Computed values

At the rev-vdW-DF2 level, Pt(CH$_{3}$)(CO) adsorbed on the Pt(111) surface shows a d$_{min}$(Pt_ads-Pt_surf) of 2.61 Å, a smallest bond length between C of the adsorbate and Pt of the surface of 1.97 Å, a length of the longest Pt-C bond within the adsorbed species of 2.03 Å, an intra-adsorbate C–H bond length of 1.10 Å and an intra-adsorbate C–O bond length of 1.18 Å.